Simulation summary

| crystal | space group | method | result |
|---|---|---|---|
| monoclinic PdSBr3 | C2/c | r2SCAN+rVV10 | S-site V_zz -15.5 ×10²¹ V/m²; asymmetry parameter η of the S EFG tensor 0.64; abs(C_Q) for S 26.0 MHz; highest-frequency S NQR line 13.9 MHz |
| AgBiCuF6 | C2/c | r2SCAN+U | Cu-site V_zz -22.7 ×10²¹ V/m²; asymmetry parameter η of the Cu EFG tensor 0.03; abs(C_Q) for Cu 121 MHz; highest-frequency Cu NQR line 60.3 MHz |
| tetragonal Y2Sc2Si2N | I4/mmm | r2SCAN meta-GGA | Y-site V_zz -4.17 ×10²¹ V/m²; asymmetry parameter η of the Y EFG tensor 0.00; Sc-site V_zz -9.17 ×10²¹ V/m²; asymmetry parameter η of the Sc EFG tensor 0.15; abs(C_Q) for Sc 48.8 MHz; highest-frequency Sc NQR line 10.4 MHz |
| tetragonal YHfCu | I4/mmm | r2SCAN meta-GGA | Cu-site V_zz 4.35 ×10²¹ V/m²; asymmetry parameter η of the Cu EFG tensor 0.00; abs(C_Q) for Cu 23.1 MHz; highest-frequency Cu NQR line 11.6 MHz |
| 4H-tin(IV) sulfide | P6_3mc | r2SCAN+rVV10 | Sn-site V_zz 0.99 ×10²¹ V/m²; asymmetry parameter η of the Sn EFG tensor 0.00 |
| Ba3Au2Al2 | Immm | r2SCAN meta-GGA | Al-site V_zz 0.71 ×10²¹ V/m²; asymmetry parameter η of the Al EFG tensor 0.36; abs(C_Q) for Al 2.51 MHz; highest-frequency Al NQR line 0.736 MHz |
| orthorhombic AgCrTiS4 | I2_12_12_1 | r2SCAN meta-GGA | Ti-site V_zz -1.71 ×10²¹ V/m²; asymmetry parameter η of the Ti EFG tensor 0.19; abs(C_Q) for Ti 10.2 MHz; highest-frequency Ti NQR line 2.18 MHz |
| monoclinic C14H18CuIN4S2 | C2/c | r2SCAN+rVV10 | Cu-site V_zz 13.1 ×10²¹ V/m²; asymmetry parameter η of the Cu EFG tensor 0.20; abs(C_Q) for Cu 69.7 MHz; highest-frequency Cu NQR line 35.1 MHz; S-site V_zz -21.4 ×10²¹ V/m²; asymmetry parameter η of the S EFG tensor 0.82 |
| cubic ZrFe4Ir | F-43m | r2SCAN meta-GGA | Zr-site V_zz 0.00 ×10²¹ V/m²; Fe-site V_zz -6.18 ×10²¹ V/m²; asymmetry parameter η of the Fe EFG tensor 0.00; Ir-site V_zz 0.00 ×10²¹ V/m² |
| orthorhombic Hf2ZrAlN | Cmcm | r2SCAN meta-GGA | Hf-site V_zz 14.3 ×10²¹ V/m²; asymmetry parameter η of the Hf EFG tensor 0.30; abs(C_Q) for Hf 1162 MHz; highest-frequency Hf NQR line 247 MHz; Zr-site V_zz 13.0 ×10²¹ V/m²; asymmetry parameter η of the Zr EFG tensor 0.29 |
| YZn11Al | C2/m | r2SCAN meta-GGA | Y-site V_zz 1.02 ×10²¹ V/m²; asymmetry parameter η of the Y EFG tensor 0.17; Al-site V_zz -0.62 ×10²¹ V/m²; asymmetry parameter η of the Al EFG tensor 0.54; abs(C_Q) for Al 2.18 MHz; highest-frequency Al NQR line 0.624 MHz |
| BiSF | P3m1 | r2SCAN+rVV10 | Bi-site V_zz -16.6 ×10²¹ V/m²; asymmetry parameter η of the Bi EFG tensor 0.00; abs(C_Q) for Bi 169 MHz; highest-frequency Bi NQR line 28.2 MHz; S-site V_zz -4.48 ×10²¹ V/m²; asymmetry parameter η of the S EFG tensor 0.00 |
| cubic Sr12Zn6Al | Im-3 | r2SCAN meta-GGA | Sr-site V_zz 2.93 ×10²¹ V/m²; asymmetry parameter η of the Sr EFG tensor 0.31; abs(C_Q) for Sr 21.6 MHz; highest-frequency Sr NQR line 3.58 MHz; Zn-site V_zz 3.63 ×10²¹ V/m²; asymmetry parameter η of the Zn EFG tensor 0.70 |
| monoclinic Tl3Ac2PuSe6 | C2/m | r2SCAN+rVV10 | Ac-site V_zz 10.7 ×10²¹ V/m²; asymmetry parameter η of the Ac EFG tensor 0.10 |
| spinel CuCr2Se4 | - | r2SCAN meta-GGA | Cu-site V_zz 0.00 ×10²¹ V/m²; Cr-site V_zz -0.27 ×10²¹ V/m²; asymmetry parameter η of the Cr EFG tensor 0.00; abs(C_Q) for Cr 0.970 MHz; highest-frequency Cr NQR line 0.485 MHz; Se-site V_zz 1.99 ×10²¹ V/m² |
| triclinic C7H10I2N2OSe | P-1 | r2SCAN+rVV10 | O-site V_zz -14.5 ×10²¹ V/m²; asymmetry parameter η of the O EFG tensor 0.41; abs(C_Q) for O 8.99 MHz; highest-frequency O NQR line 2.62 MHz; Se-site V_zz 44.7 ×10²¹ V/m²; asymmetry parameter η of the Se EFG tensor 0.85 |
| CaCuSF | P4/nmm | r2SCAN meta-GGA | Ca-site V_zz 0.58 ×10²¹ V/m²; asymmetry parameter η of the Ca EFG tensor 0.00; abs(C_Q) for Ca 0.569 MHz; highest-frequency Ca NQR line 0.122 MHz; Cu-site V_zz -0.21 ×10²¹ V/m²; asymmetry parameter η of the Cu EFG tensor 0.00 |
| cubic CoMnCr4S8 | F-43m | r2SCAN meta-GGA | Co-site V_zz 0.00 ×10²¹ V/m²; Mn-site V_zz 0.00 ×10²¹ V/m²; Cr-site V_zz -0.79 ×10²¹ V/m²; asymmetry parameter η of the Cr EFG tensor 0.00; abs(C_Q) for Cr 2.86 MHz; highest-frequency Cr NQR line 1.43 MHz |
| cubic Ta6IrSn | Pm-3 | r2SCAN meta-GGA | Ta-site V_zz -14.7 ×10²¹ V/m²; asymmetry parameter η of the Ta EFG tensor 0.85; abs(C_Q) for Ta 1129 MHz; highest-frequency Ta NQR line 223 MHz; Ir-site V_zz 0.00 ×10²¹ V/m²; Sn-site V_zz 0.00 ×10²¹ V/m² |
| monoclinic C2H6NaO3PSe | P2_1/c | r2SCAN+rVV10 | Se-site V_zz -50.5 ×10²¹ V/m²; asymmetry parameter η of the Se EFG tensor 0.57 |
| Zr4Nb2Ga3C3 | C2/c | r2SCAN meta-GGA | Nb-site V_zz 2.78 ×10²¹ V/m²; asymmetry parameter η of the Nb EFG tensor 0.33; abs(C_Q) for Nb 21.5 MHz; highest-frequency Nb NQR line 3.55 MHz |
| tetragonal BaCoAl4Si2 | P4/mmm | r2SCAN meta-GGA | Si-site V_zz 2.78 ×10²¹ V/m²; asymmetry parameter η of the Si EFG tensor 0.00 |
| monoclinic Te3Se | C2/m | r2SCAN+rVV10 | Se-site V_zz -29.1 ×10²¹ V/m²; asymmetry parameter η of the Se EFG tensor 0.23 |
| rhombohedral CaSn2N2 | R-3m | r2SCAN+rVV10 | N-site V_zz -1.74 ×10²¹ V/m²; asymmetry parameter η of the N EFG tensor 0.00; abs(C_Q) for N 0.858 MHz; highest-frequency N NQR line 0.643 MHz |